Computed values

| crystal | case | theory | remark | result |
|---|---|---|---|---|
| monolayer WS2 on a polar monolayer of CuInP2S6 | 2×2 on 1×1 cells, the polar layer strained to fit, the polar layer's dipole away from WS2, which lies on its side without the Cu | r2SCAN+rVV10 | not checked against measurements | valence band maximum relative to the vacuum above (at Γ in the supercell's folded zone) -5.923 eV; layer 1 contribution to the VBM (layers counted from the bottom) 6 %; layer 2 contribution to the VBM (layers counted from the bottom) 94 %; CBM at Γ of the folded supercell Brillouin zone, referenced to the top vacuum level -5.035 eV; proportion of the conduction-band-edge state localised in layer 1 from the bottom 96 %; proportion of the conduction-band-edge state localised in layer 2 from the bottom 4 % |
| α-In2Se3-type Ga2S3 monolayer | at +4% biaxial strain, relaxed from a polar start, fourfold metal below and sixfold above | r2SCAN | not checked against measurements; another form is lower than the polar one | valence band maximum with respect to the top-surface vacuum level -7.348 eV; E_CBM − E_vac (top side) -5.537 eV |
| an SnS-type monolayer of SnTe | at -2% strain along the armchair axis with the other axis held, relaxed from a polar start | HSE06 on r2SCAN+rVV10 geometries | not checked against measurements | valence band maximum relative to the vacuum above (at 0.80 of the way from Γ to X) -4.208 eV; conduction band minimum relative to the vacuum above (at 0.83 of the way from Γ to X) -3.222 eV |
| α-In2Se3-type In2S3 monolayer | relaxed from a polar start, fourfold metal below and sixfold above | PBEsol | not checked against measurements; another form is lower than the polar one | valence band maximum with respect to the top-surface vacuum level -7.025 eV; E_CBM − E_vac (top side) -5.846 eV |
| monolayer GaSe-type AlS on a polar monolayer of CuInP2S6 | √3×√3 on 1×1 cells, rotated by 30°, the polar layer strained to fit, the polar layer's dipole towards GaSe-type AlS, which lies on its side with the Cu | HSE06 on r2SCAN+rVV10 geometries | not checked against measurements | valence band maximum relative to the vacuum above (at K in the supercell's folded zone) -6.528 eV; layer 1 contribution to the VBM (layers counted from the bottom) 100 %; layer 2 contribution to the VBM (layers counted from the bottom) 0.00 %; conduction band minimum relative to the vacuum above (at M in the supercell's folded zone) -3.933 eV; proportion of the conduction-band-edge state localised in layer 1 from the bottom 3 %; proportion of the conduction-band-edge state localised in layer 2 from the bottom 97 % |
| multilayer WS2 (layers: 5, stacking: AbA CaC AcA CbC BcB) | sites lettered from the bottom, anions in capitals | optB86b-vdW | not checked against measurements | valence band maximum with respect to the top-surface vacuum level -5.368 eV; E_CBM − E_vac (top side) -4.270 eV |
| 4-layer WSe2 slab in the AbA-BcB-CaC-AcA configuration | sites lettered from the bottom, anions in capitals | r2SCAN+rVV10 | not checked against measurements | valence band maximum at the Γ point with respect to the top-surface vacuum level -5.108 eV; layer 1 contribution to the VBM (layers counted from the bottom) 5 %; layer 2 contribution to the VBM (layers counted from the bottom) 32 %; layer 3 contribution to the VBM (layers counted from the bottom) 48 %; layer 4 contribution to the VBM (layers counted from the bottom) 15 %; E_CBM(0.53 Γ→K) − E_vac (top side) -3.832 eV |
| a 4-layer stack of InSe in AbbA BccB CaaC AccA stacking | sites lettered from the bottom, anions in capitals | rev-vdW-DF2 | not checked against measurements | valence band maximum with respect to the top-surface vacuum level -5.643 eV; E_CBM − E_vac (top side) -5.041 eV |
| 3R-stacked bilayer MoS2 (AbA BcB) | at +4% biaxial strain, sites lettered from the bottom, anions in capitals | optB86b-vdW | not checked against measurements | valence band maximum with respect to the top-surface vacuum level -5.499 eV; E_CBM − E_vac (top side) -5.037 eV |
| stack of MoS2, MoS2 and WS2 (bottom to top) in AbA BcB CbC stacking | sites lettered from the bottom, anions in capitals, strained to a common lattice | rev-vdW-DF2 with spin-orbit coupling | not checked against measurements | valence band maximum at the Γ point with respect to the top-surface vacuum level -5.543 eV; layer 1 contribution to the VBM (layers counted from the bottom) 14 %; layer 2 contribution to the VBM (layers counted from the bottom) 55 %; layer 3 contribution to the VBM (layers counted from the bottom) 31 %; E_CBM(0.53 Γ→K) − E_vac (top side) -4.494 eV; proportion of the conduction-band-edge state localised in layer 1 from the bottom 50 % |
| parallel bilayer of PtS2 on H-MoTe2 in AbA CaB stacking | sites lettered from the bottom, anions in capitals, strained to a common lattice | r2SCAN+rVV10 | not checked against measurements | absolute K-point VBM position (referenced to the vacuum above) -5.274 eV; layer 1 contribution to the VBM (layers counted from the bottom) 99 %; layer 2 contribution to the VBM (layers counted from the bottom) 1 %; E_CBM(0.70 Γ→K) − E_vac (top side) -4.664 eV; proportion of the conduction-band-edge state localised in layer 1 from the bottom 5 %; proportion of the conduction-band-edge state localised in layer 2 from the bottom 95 % |
| 3R-stacked bilayer MoSe2 (AbA BcB) | under a vertical pressure of 8 GPa, sites lettered from the bottom, anions in capitals | rev-vdW-DF2 with spin-orbit coupling | not checked against measurements | valence band maximum at the Γ point with respect to the top-surface vacuum level -4.891 eV; layer 1 contribution to the VBM (layers counted from the bottom) 46 %; layer 2 contribution to the VBM (layers counted from the bottom) 54 %; E_CBM(0.56 Γ→K) − E_vac (top side) -4.242 eV; proportion of the conduction-band-edge state localised in layer 1 from the bottom 66 %; proportion of the conduction-band-edge state localised in layer 2 from the bottom 34 % |
| ML SnSe (structure type: SnS) | at -1% biaxial strain, relaxed from a polar start | PBEsol | not checked against measurements; it has no polar well | valence band maximum with respect to the top-surface vacuum level -4.038 eV; E_CBM − E_vac (top side) -3.453 eV |
| stack of α-In2Se3 (fourfold side down), α-In2Se3 (fourfold side down) and α-In2Se3 (fourfold side up) (bottom to top) in AbBcA BaAcB AcBbA stacking | sites lettered from the bottom, anions in capitals | HSE06 on r2SCAN+rVV10 geometries | not checked against measurements | valence band edge relative to the vacuum level above the top surface (at 0.33 of the distance from Γ to M) -5.506 eV; layer 1 contribution to the VBM (layers counted from the bottom) 0.00 %; layer 2 contribution to the VBM (layers counted from the bottom) 50 %; layer 3 contribution to the VBM (layers counted from the bottom) 50 %; CBM energy at the Γ point referenced to the top-surface vacuum level -5.347 eV; proportion of the conduction-band-edge state localised in layer 1 from the bottom 93 % |
| bilayer van der Waals heterostructure of HfS2 on H-MoTe2 in the antiparallel AbA BaC configuration | sites lettered from the bottom, anions in capitals, strained to a common lattice | rev-vdW-DF2 | not checked against measurements; rough, as the gap is nearly or fully closed | valence band maximum with respect to the top-surface vacuum level -5.432 eV; E_CBM − E_vac (top side) -5.421 eV |
| antiparallel bilayer of GaS on H-MoTe2 in AbA CbbC stacking | sites lettered from the bottom, anions in capitals, strained to a common lattice | optB86b-vdW | not checked against measurements | valence band maximum with respect to the top-surface vacuum level -5.075 eV; E_CBM − E_vac (top side) -4.013 eV |